DFT results

| formula | case | theory | remark | log10 of the number of barrier crossings per second per free site from the gas at 1 Torr, 100 °C | log10 of the number of barrier crossings per second per free site from the gas at 1 Torr, 200 °C | log10 of the number of barrier crossings per second per free site from the gas at 1 Torr, 300 °C | log10 of the number of barrier crossings per second per free site from the gas at 1 Torr, 400 °C | log10 of the surface reaction rate constant in s⁻¹, starting from the adsorbed state, at 100 °C | log10 of the surface reaction rate constant in s⁻¹, starting from the adsorbed state, at 200 °C |
|---|---|---|---|---|---|---|---|---|---|
| Si(100)-(2×1), with one H on each dimer atom | reaction Si-H* + HfCl4 → Si-Cl* + HfHCl3 (ligand's swap with surface hydrogen), 1.18 nm² cell | transition-state theory on r2SCAN+rVV10 | not checked against measurements; the products lie above the transition state | -9.6 | -7.5 | -6.0 | -5.0 | -3.3 | 0.0 |
| a-SiO2 with 4.1 OH/nm² | reaction O-H* + SiMe3Cl → O-SiMe3* + HCl (first ligand exchange), 1.45 nm² cell | transition-state theory on r2SCAN+rVV10 | this method missed its lab check on barriers; one patch of a glass that a learned potential made; the reference surface relaxed to a lower form | -6.9 | -5.4 | -4.4 | -3.7 | -5.6 | -2.0 |